DFT results

| formula | theory | remark | harmonic ΔG_ads at 200 °C, 10 Pa [eV] | harmonic ΔG_ads at 300 °C, 10 Pa [eV] | harmonic ΔG_ads at 400 °C, 10 Pa [eV] |
|---|---|---|---|---|---|
| C2H4 adsorbed on Al/Co-terminated CoAl(110) | optB88-vdW//rev-vdW-DF2 | the same calculation in rev-vdW-DF2 missed its lab check on binding energies | -0.01 | 0.24 | 0.50 |